First-principles data

formula  symmetry  case  method  computed minimum direct band gap [eV]
ZrLu2O5  -  thin (001)-oriented layer, roughly 11 angstroms thick, using the ordered phase's crystallographic axes, outermost lutetium atoms replaced by scandium  DFT-r2SCAN  3.959
CdSr2O3(10-10) surface  P-3m1, #164  12.3 Å thick film  r²SCAN+rVV10  1.792
Zr3Hf2Se10  C2/m, #12  -  N12-SX  1.211
GaAl2P2As(010) surface  Imm2, #44  7.8 Å thick film  DFT-PBEsol  1.571